Calculated properties

According to DFT (r2SCAN), a neutral H interstitial in Ge2Si5C [Amm2] (32-atom cell, from the pure elements) has a formation energy of -0.74 eV.

According to SOGGA, a neutral Zn vacancy (site 1 of 2) in CdZn3Te4 [P-4m2] (supercell size: 32 atoms, reference: pure elements) (remark: doubtful: it includes the strain energy of another functional's geometry) has a formation energy of 2.37 eV.

At the DFT (PBEsol) level, a neutral Sr interstitial in SrNi4SbAs2 [P4/mmm] (32-atom cell, from the pure elements) shows a formation energy of 2.26 eV.

According to DFT (LDA), a neutral Te vacancy (site 2 of 2) in scandium sesquitelluride (Sc2Te3) [C2/m] (supercell of 30 atoms, under tellurium-rich conditions) (remark: doubtful: it includes the strain energy of another functional's geometry) has a formation energy of 3.16 eV.